Computed values

orthorhombic Ga5BAs6 [Pmm2] / GGA-PBEsol / E_f: -0.2 eV per atom